{"compound": "PbGeO₄", "space_group": "Pmn2₁", "method": "PW91", "calculated bandgap [eV]": 0.26}